r2SCAN+rVV10 gives a C atom (in C4H10Ga; bonded to 3 H and C; one of 2 alike) of reacted GaEt3 (split into C4H10Ga (on O) and C2H5 (on Zn)) on hydroxylated (0001) slab of wurtzite ZnO (bridging OH: 5.6 nm⁻²) (coverage 0.92 per nm²) (remark: the slab has an unscreened polarization field; other products may be lower) a bond length C-H of 1.09 Å, a bond length C-C of 1.53 Å and a height above the adsorbate-free surface's top heavy atom of 4.7 Å. r²SCAN predicts that Mn substituting for Si at the coincidence interface of tetragonal MoSi₂(110) with Si-terminated 3C-SiC(111) (one solute atom per 0.71 nm², matched at 4:9 surface cells, rotated by 0.1°, SiC strained by -2% and -2.3%) (remark: not checked against measurements; an idealized interface, with no sites tried inside the SiC) has a segregation energy from a substitutional site in bulk MoSi2 (negative if bound) (most stable site) of -1.02 eV. DD-r2SCAN gives Mn on Zr's site in monoclinic ZrO2 (space group P21/c) (net spin 3 μB at charge 0 and 4 μB at charge -1) (remark: from an extrapolated curve; such barriers missed their lab check, and real ones can be far lower) a classical capture barrier from the configuration-coordinate curves (electron capture at charge 0) of 1.19 eV. r2SCAN+rVV10 predicts that a single Mg adatom on uncoated InP(110) (remark: this method missed its lab check on metal adatoms; the adatom is metastable, as it's lower once it enters or rearranges the surface) has an adsorption energy from the free atom (negative if bound) of -1.819 eV. r²SCAN gives an O atom (bonded to 3 Ga; 3.71 Å from the defect) at an O vacancy holding two H (charge +2; as one H on metal and a hydroxyl; the missing O was bonded to 3 Ga; nearest metals Ga at 1.9 Å, Ga at 2.3 Å, Ga at 2.5 Å, Ga at 2.7 Å and Ga at 2.9 Å) in amorphous Ga₂O₃ (remark: not checked against measurements; a learned potential made the glass; without the cell's charged background, about 0.2 eV higher per unit of positive charge; with the core hole its sign may differ) an initial-state O 1s binding-energy shift (relative to its element's mean in the defect-free film) of 0.00 eV and an initial-state O 1s binding-energy shift (relative to the same atom without the defect) of 0.37 eV. PBEsol predicts that Zn segregant at the Ta-terminated Ir(111)/WC-type TaN(0001) coincidence interface (one solute atom per 1.02 nm², matched at 16:13 surface cells, rotated by 13.9°, TaN strained by 2.7% and 2.7%) (remark: the same calculation in r2SCAN missed its lab check; an idealized interface, with no sites tried inside the TaN; the conductor would break within itself first) has a Rice-Wang change in the work of separation per solute atom (negative if embrittling) (solute on the TaN fracture surface) of -0.37 eV. DD-PBE0 on HSE06 geometries predicts that a substitutional Au dopant (Au_{C}) in C (space group Fd-3m, #227) (charge -2, spin 1/2, about Cs symmetry, nucleus: C with 3 C at 1.48 to 1.49 Å and 1 Au at 1.92 Å, with the most spin) has an isotropic ¹³C hyperfine coupling a of 51.4 MHz, an axial ¹³C hyperfine coupling b (A∥ = a + 2b) of 38.7 MHz and a net spin on the atom (in its Voronoi cell) of 0.306 electrons. HSE06-D3(BJ)//r2SCAN+rVV10 predicts that the etch step (*O)SiF(CH3)2 + HF(g) → *OH + SiF2(CH3)2(g) (HF breaking the last Si-O back bond) on single-silanol-terminated (101) surface of α-cristobalite SiO₂ with a hydroxyl density of 4.9 nm⁻² (1.63 nm² cell) has a lowest unoccupied level of the slab (after the step, with any gaseous product gone, relative to vacuum) of -1.44 eV. r2SCAN+rVV10 gives the reaction P-O + CH3OH → P-OCH3 + H-O of one molecule with one P-O bond in BPSG with an atomic ratio B:P:Si = 3:2:14 (modeled as Si₂₈B₆P₄O₇₅) (at one 1.57 Å bond picked for a low product, with the attacked P bonded to 4 O, and the leaving O to 1 P and 1 Si at an angle of 151° to the bond, with the molecule beside it, before it reacts) (remark: the glass is a bond-switching model) a Bader charge of the attacked P of 3.79 e, a Bader charge of the leaving O of -1.60 e, a Bader charge of the molecule's O of -1.21 e and a Bader charge of the transferred H of 0.66 e. r²SCAN gives a Zn atom (bonded to 4 O; 3.59 Å from the defect) at an O vacancy (charge 0; the missing O was bonded to 2 In and 2 Zn; nearest metals In at 1.2 Å, Zn at 2.0 Å, In at 2.5 Å, Zn at 2.7 Å and Zn at 3.6 Å) in a-InZnO (In:Zn = 1:5) (remark: such values missed their lab check; a learned potential made the glass) a quadrupole coupling C_Q of ⁶⁷Zn of -17.5 MHz and a field-gradient asymmetry η of 0.42. PBEsol on rescaled r2SCAN geometries predicts that the C-H interstitial pair in Co (space group Fm-3m, #225) (108-site supercell, 4.98 Å apart, sharing no host neighbours, C beside 6 Co, H beside 6 Co) (remark: not checked against measurements) has a binding energy (positive if they attract) of 0.001 eV. r2SCAN on r2SCAN+rVV10 geometries predicts that a surface O atom (bonded to 3 Al; 2.5 Å below the adsorbate-free surface's top heavy atom; one of 2 alike) beside intact adsorbed acetic acid on hydroxyl-covered α-Al₂O₃(1-102) bearing 4.1 bridging and 4.1 terminal OH per nm² (coverage 0.82 per nm²) (remark: a bond of the surface opens) has a Bader charge of O (ground state) of -1.64 e, a Bader charge of O (with the core hole, counting its charge) of -0.92 e and a range of the initial-state O 1s shifts over the like atoms (highest less lowest) of 0.33 eV.